Calculated properties

Compound; Case; Functional; Remark; QCC C_Q for In-115 [MHz]; Electric field gradient asymmetry parameter
low-density amorphous InGaZnO4 (4.75 g/cm³); "In atom (with a share of the trapped electrons; neighbours O at 2.24, 2.25, 2.44 and 2.63 Å; nearest metal Ga at 3.15 Å; 3.74 Å from the defect) at an O vacancy holding one H (charge -1; as H on metal; the missing O was bonded to 2 In and 1 Ga; nearest metals Ga at 1.7 Å, In at 2.6 Å, Ga at 3.2 Å, Zn at 3.3 Å and In at 3.5 Å)"; r2SCAN meta-GGA; "such values missed their lab check, which had only other elements; a learned potential made the glass; it may ionize in a larger cell; metals trap two of the electrons, and in HSE06 such forms are almost never as stable as charge +1"; 188; 0.74